the first intermediate in the aqueous cleavage of the Zr-O bond of Zr(OSiH3)2(OH)-OSiH3 (a cluster model of a silicate of Zr) by HCl, 3 further explicit waters, etchant at 1 mol/L, its parts already together, a path on which the metal first binds the new group; at this point: with the bond whole and a new group other than water on the metal | B3LYP-D4/C-PCM | Zr-O distance (bond to the leaving group) 1.993 Å | Zr-Cl distance (new bond) 2.577 Å | angle between the new bond and the bond to the leaving group 91 degrees